Calculated properties

DFT-r2SCAN gives PbSnSTe in I-4m2, tetragonal a lattice parameter a of 6.234 angstrom, a c-axis lattice parameter of 12.29 angstrom, a crystallographic density Dx of 6.749 g/cc and a mean NN distance of 2.942 angstrom.
DFT-r2SCAN gives Sn6Ge7Pb3 in Pm, monoclinic (at 1 GPa) a lattice parameter a of 7.593 angstrom, a unit-cell parameter b of 4.366 angstrom, a c-axis lattice parameter of 14.54 angstrom, a crystallographic density Dx of 6.346 g/cc, a mean NN distance of 2.628 angstrom and a shortest Sn–neighbor distance in the first coordination shell of 2.601 angstrom.